Simulation summary

1. CsV2WO8 (cesium vanadium tungsten oxide) [P-3m1]: r2SCAN+U site moments (V) 0.20 μB, site moments (W) 0.32 μB
2. CuSO4 [P21/m]: r2SCAN+rVV10 shifted to the HSE06 gap refractive index at 589 nm (at 21° from c) 1.60, refractive index at 589 nm (along b) 1.84, refractive index at 589 nm (at 18° from a) 1.85; vs experiment: CuSO4 (orthorhombic): refractive index = 1.739 (single value listed)
3. Sr3Pd2Ag2Ge4 (strontium palladium silver germanide) [Immm]: r2SCAN formation energy -0.60 eV/atom
4. Ba-Ag-Zn compound Ba2AgZn3 [Cm]: r2SCAN shear modulus 9.7 GPa, Young's modulus 26.4 GPa, Poisson ratio 0.36, density 6.07 g/cm³, hydrostatic bulk modulus 32.2 GPa, universal anisotropy index 1.1
5. Cs2AgRuCl6 (cesium silver ruthenium chloride) [P-3m1]: r2SCAN+rVV10 energy above hull 12 meV/atom, cohesive energy 3.39 eV/atom, density 4.17 g/cm³
6. Ba4ScNb3O12 (barium scandium niobium oxide) [Im-3m]: r2SCAN mean Bader basin volume (Ba) 21.5 Å³, mean Bader basin volume (Sc) 8.3 Å³, mean Bader basin volume (Nb) 9.6 Å³, mean Bader basin volume (O) 12.9 Å³
7. Mn2VGe (manganese vanadium germanide) [Fm-3m]: r2SCAN colour CIELAB (L*) 78, colour CIELAB (a*) 2, colour CIELAB (b*) 2, colour CIELAB (C*) 3
8. Sr7ZrB6O18 [R-3]: GW (G₀W₀@r2SCAN) computed band gap 7.14 eV
9. NbMo2Ge6 (niobium molybdenum germanide) [C222]: r2SCAN mean interband ε2 from 800 to 2500 nm 24
10. Er7Au2Te2 [C2/m]: r2SCAN electrons per atom (filled shells, Te 5p) 4.5, band centre from the Fermi level (filled shells, Te 5p) -4.32 eV
11. PtSe2Br2 [C2/m]: r2SCAN+rVV10 hole density of states mass 1.4 m_e, effective density of valence states at 300 K 4.4e+19 per cm³, distance to the next valence band 0.17 eV
12. C30H16CuN6O2 [P-1]: r2SCAN+rVV10 effective density of valence states at 300 K 1.3e+20 per cm³, distance to the next valence band of its spin 0.27 eV, distance to the valence top of the other spin 0.06 eV